Computed values

Calculations on a (012) slab of CoSi (space group P2₁/c) (no spin) with r2SCAN yield an electron work function of 4.82 eV. Experimentally, CoSi (P213) has a work function of 4.87 eV (polycrystal).
Calculations on WMo2N6 (space group P-1) with r2SCAN yield a net magnetization of 0.00 Bohr magnetons per atom.
With r2SCAN, we obtain for AgZn₃O₄ (space group P4₂/mmc) a calculated density of 6.09 g/cm3, an energy relative to competing phases of 27 meV per atom and an atomization energy per atom of 3.55 eV atom⁻¹.
With r2SCAN, we obtain for BaCaSn2Sb4 (space group P21/m) a calculated density of 5.53 g/cm3, an energy relative to competing phases of 37 meV per atom, an atomization energy per atom of 3.20 eV atom⁻¹ and a Fermi-level density of states of 0.16 per eV per atom.